At the r2SCAN+rVV10 level, the Ba-Hg-Sn compound Ba₄HgSn₆ (space group P6̄m2, no. 187) shows a magnetic moment per atom of 0.00 μB per atom.
According to r²SCAN, Li4Pd2As (space group R-3m) has a magnetic moment per atom of 0.00 μB per atom.
According to r²SCAN, the potassium sodium oxide KNaO (space group P4/nmm, no. 129) has a magnetic moment per atom of 0.00 μB per atom.
According to r²SCAN, Na2ZnTiO4 (space group P2/c) has a magnetic moment per atom of 0.00 μB per atom.
According to r2SCAN+U, Li2CoAlO4 (space group C2/m) has a magnetic moment per atom of 0.00 μB per atom.
At the HSE06+D3 level, Ba3O2(CN2) (space group P-3m1) shows a magnetic moment per atom of 0.00 μB per atom.
At the r2SCAN+rVV10 level, the thallium barium iodide Tl₄BaI₆ (space group P4/mnc, no. 128) shows a magnetic moment per atom of 0.00 μB per atom.
According to r²SCAN, the Os-Be compound OsBe₂ (space group I4/mmm, no. 139) has a magnetic moment per atom of 0.00 μB per atom.